Calculations on an In atom (neighbours O at 2.07, 2.11, 2.15, 2.16 and 2.21 Å; nearest metal Ga at 2.98 Å; 7.3 Å from the defect) at an O vacancy holding two H (charge +1; as one H on metal and a hydroxyl; the missing O was bonded to 1 In, 1 Ga and 1 Zn; nearest metals Ga at 1.7 Å, Zn at 2.0 Å, Zn at 2.9 Å, In at 3.0 Å and In at 3.6 Å) in low-density amorphous InGaZnO4 (5.24 g/cm³) with HSE06 on r2SCAN geometries (remark: a learned potential made the glass) yield a s contribution to the local spin moment in the PAW sphere of 0.003 electrons, a np↑ − np↓ within the atomic PAW sphere of 0.000 electrons and a d-projected spin population within the atomic PAW sphere of 0.000 electrons.
With HSE06, we obtain for the C–F complex (C_Si–F_O) in α-quartz silica (P3221, trigonal) (charge 0, spin 1/2, about C1 symmetry, nucleus: Si with 4 O at 1.61 to 1.64 Å, 2.66 Å from the atom with the most spin) (remark: the isotropic part lacks core polarization) an A_iso(²⁹Si) of -6.28 MHz and a ²⁹Si anisotropic hyperfine parameter b (with A∥ = a + 2b) of -1.56 MHz.
With r2SCAN ΔSCF on r2SCAN+rVV10 geometries, we obtain for a surface Ru atom (bonded to 2 H and 9 Ru, and to N of the adsorbate; level with the adsorbate-free surface's top heavy atom; one of 2 alike) beside intact adsorbed NO on ruthenium (0001) bearing a complete H adlayer in the fcc positions (0.99 nm⁻² coverage) (remark: a bond of the surface opens) a Ru 3d5/2 core-level binding energy relative to EF (calibrated against one experimental peak) of 279.81 eV, a XPS chemical shift of Ru 3d5/2 from the substrate component of -0.18 eV, an initial-state contribution to the Ru 3d5/2 core-level shift relative to the substrate peak of -0.15 eV and a Ru 3d5/2 final-state shift vs. the substrate line of -0.03 eV.
With transition-state theory on r2SCAN+rVV10, we obtain for the reaction O-H* + HfCl4 → O-HfCl3* + HCl at a full inhibitor layer of butylamine (bound by BuNH2 + OH* → C4H10N* + H2O; 4.2 per nm²) on non-crystalline HfO2 with 6.7 surface OH groups per square nanometer (supercell area 1.19 nm², p_gas = 10 Pa) (remark: not checked against measurements; from a constrained structure, not a true saddle; one patch of a glass that a learned potential made; the top may be a constrained point on the way into the layer; with estimated vibrations) a log10 of the frequency factor for reaction of the adsorbed molecule in s⁻¹ at 250 °C of 13.5 and a log10(k/s⁻¹) from the adsorbed state at 250 °C of 8.5.